rhombohedral NbTaLiKO6 (R3) by DFT (PBE) -> mean electron mass 0.99 electron masses
FeCoPt (I4mm) by WC -> density of states within about 0.2 eV of the Fermi level 1.116 states/eV per atom, mean Fermi velocity 2.981 10⁵ m/s, spin polarisation near the Fermi level -50.18 %, largest spin moment on one atom 2.707 μB